First-principles data

HSE06-D3(BJ)//r2SCAN+rVV10 run on hydroxylated (-111)-oriented monoclinic HfO2 bearing 2.3 terminal hydroxyls and 2.3 bridging hydroxyls (OH) per nm², etch step HBr(g) → Br (on 1 Hf) + H (on 1 O) (HBr splitting its H-Br bond, starting over Hf and O), 1.31 nm² cell (remark: not checked against measurements) finished: adsorption energy before reaction (negative if bound) = -0.65 eV, reaction energy (from the separated reactants to the product) = -1.82 eV
PBE0-D3(BJ)//ωB97X-D3(BJ) run on the gas-phase dissociative electron attachment e⁻ + GeH3(OMe) → GeH3 + OCH3⁻ (remark: not checked against measurements) finished: thermochemical threshold energy at 0 K = 2.11 eV
r2SCAN with HSE06 band edges run on FeSi-type RuSi (space group P213), interstitial Ni (remark: a lower state may be missing; a further charge may be stable; this method missed its lab check) finished: only stable charge = 0.00 e
rev-vdW-DF2 run on CH3C(CH2)OH on Ir(111) (remark: this method missed its lab check) finished: adsorption energy (negative if bound) = -1.58 eV, formation energy (against CH4(g), H2O(g) and H2(g)) = 1.77 eV
RPBE run on Ta substituting for Ti at the (011) twin boundary in C54 TiSi2, one solute atom per 1.13 nm², with a the shortest axis and c the longest (remark: not checked against measurements) finished: Rice-Wang change in the work of separation per solute atom (negative if embrittling) (solute at its most stable site on either fracture surface) = -0.05 eV
r2SCAN+rVV10//rev-vdW-DF2 run on reaction SiHCl* → SiH* + Cl* on Si-terminated ZrSi2(021) (axes c < a < b) (remark: not checked against measurements) finished: reaction energy (each species adsorbed separately) = -0.87 eV
r2SCAN run on Ta (space group Im-3m, #229), aluminum diffusion by exchange with a vacancy, on Ta's site, paired with a vacancy of Ta finished: Bader charge of Al (in the lowest state) = -0.15 e, magnetic moment of Al (in the lowest state) = 0.0 μB, relaxation volume (in the lowest state) = -10.1 Å³, shortest Al-Ta distance (in the lowest state) = 2.84 Å
r2SCAN run on Cl-for-Al substitution at the Σ9 (221)[1-10] STGB of CsCl-type NiAl, one Al atom replaced by solute per 0.74 nm² of GB, 2.7 Å from the boundary plane (remark: not checked against measurements) finished: segregation energy from a substitutional site in bulk NiAl (negative if bound) = -1.16 eV
transition-state theory on HSE06-D3(BJ)//r2SCAN+rVV10 run on GaN(0001) with adsorbed H, reaction GaCH3(g) + H* → GaH(CH3)* (insertion in a surface bond) at a surface Ga atom, H on three top atoms in four, 1.05 nm² cell (remark: not checked against measurements) finished: log10 of the rate constant of crossing the barrier in s⁻¹ (from the adsorbed state, 700 °C) = 4.9, log10 of the rate constant of crossing the barrier in s⁻¹ (from the adsorbed state, 900 °C) = 6.3, log10 of the rate constant of crossing the barrier in s⁻¹ (from the adsorbed state, 1100 °C) = 7.3
LDA on r2SCAN+rVV10 geometries run on vacuum-separated HfO2 (101) slab containing 6 cation planes and constructed from the tetragonal structure (space group P42/nmc), indexed on a 3.6 × 3.6 × 5.2 Å cell, bare, doped with 1 Al for Hf and 1 F for O per 45 Å² cell, dopants in the middle layers (remark: not checked against measurements; the doped film is only metastable) finished: solution energy (taking up corundum and HF and giving off monoclinic HfO2 and H2O) = 0.128 eV per Al, magnitude of the change on doping in the vacuum-level step = 0.15 eV
r2SCAN+rVV10 run on (001)-oriented polar orthorhombic Hf0.5Zr0.5O2 (space group Pca2_1) between short-circuited (110)-oriented molybdenum electrodes, 8 cation planes thick, ordered alloy, bcc Mo strained to fit the film, single domain, polarization counted from cubic fluorite, with Si in place of all the outermost cations at its top interface, polarized away from the top interface, planes counted from the interface that the polarization points away from (remark: not checked against measurements) finished: density of states at the Fermi level in cation plane 7 = 0.0078 per eV per cation, density of states at the Fermi level in cation plane 8 = 0.15 per eV per cation
harmonic transition-state theory on optB88-vdW//rev-vdW-DF2 run on the reaction HCN* → CN* + H* on Si-terminated NiSi2(111) (remark: the same calculation in rev-vdW-DF2 missed its lab check on barriers) finished: log10 of the forward rate constant in s⁻¹ (200 °C) = 6.4, log10 of the forward rate constant in s⁻¹ (300 °C) = 7.7, log10 of the forward rate constant in s⁻¹ (400 °C) = 8.7, log10 of the backward rate constant in s⁻¹ (300 °C, per site at unit coverages) = 4.4, log10 of the reaction probability per collision from the gas (300 °C) = -1.9
HSE06 on r2SCAN geometries run on amorphous indium gallium zinc oxide with an atomic ratio of In:Ga:Zn = 3:1:2, In atom (bonded to 5 O; 3.84 Å from the defect) at interstitial H (charge -1; as a hydroxyl; nearest metals In at 2.6 Å, In at 2.6 Å, Ga at 2.7 Å, Zn at 2.8 Å and In at 3.1 Å) (remark: such values missed their lab check, which had only other elements; a learned potential made the glass; it may ionize in a larger cell; metals trap two of the electrons, and in HSE06 such forms are almost never as stable as charge +1) finished: quadrupole coupling C_Q of ¹¹⁵In = 122 MHz
rev-vdW-DF2 run on the reaction CCHCHC* → CCHCC* + H* on W(110) (remark: this method missed its lab check) finished: activation barrier from the adsorbed reactant = 0.98 eV
PBEsol run on Zn-Ge co-doped wurtzite AlN with 25% Zn and 25% Ge on the cation sites, stress-free, one quasi-random Al24Zn12Ge12N48 cell (remark: the same calculation in r2SCAN+rVV10 missed its lab check) finished: electromechanical coupling kt² = 2.7 %
PBE0-D3(BJ)//ωB97X-D3(BJ) run on reaction CoCl2Br(g) + e⁻ → CoCl2⁺(g) + Br⁻(g) + e⁻ (remark: not checked against measurements) finished: thermochemical threshold energy at 0 K = 8.55 eV